DFT results

HISS predicts that neutral magnesium on the palladium site (MgPd) in Mg4Pd2Sr (P42/mnm) (calculated in a cell of 28 atoms) has a near-Fermi-level density of states (DOS, window half-width ≈ 0.4 eV) of 0.345 states/eV per atom. optB88-vdW gives Hf2S (dihafnium sulfide) (P-3m1) (remark: doubtful: it includes the strain energy of another functional's geometry) an E_f of -1.11 eV/atom. PBEsol predicts that a neutral missing gold atom (VAu) (next to 6 In and 3 Sc) in AuInSc (P-62m) (calculated in a cell of 27 atoms) has a near-Fermi-level density of states (DOS, window half-width ≈ 0.4 eV) of 0.459 states/eV per atom. PBEsol predicts that the (1 0 1) facet of Co4Ni4Pt5 (I4/m) (10.2 Å thick) has a calculated VBM–CBM gap of 0.00 eV. PBEsol gives the (101) surface of Mg4ZnIn5 (P4/mmm) (6.3 Å film) a specific surface energy of 0.61 J m⁻². r2SCAN predicts that Sr substituting for Ta (7-fold site) in Ta3B4 (Immm) (1 in 15) has a lattice parameter a of 3.141 Å, a lattice constant b of 3.328 Å, a lattice constant c of 14.19 Å, an avg. dopant–NN distance (7 neighbors) of 2.532 Å and a per-atom volume change ΔV/V0 of 2.801 %. HSE06 gives a barium atom occupying a potassium lattice site (BaK) in Cl2KTl (R3m) (substitution level 1/7) (remark: doubtful: it includes the strain energy of another functional's geometry) an energy of substitution of -0.85 eV. r2SCAN predicts that the (0001) surface of Pd3AuBi2Sb6 (R-3) (7.4 Å film) has a mean NN distance of 2.747 Å, a vertical distance between the film's topmost and bottommost nuclei of 7.328 Å and a closest atom–atom distance of 2.684 Å.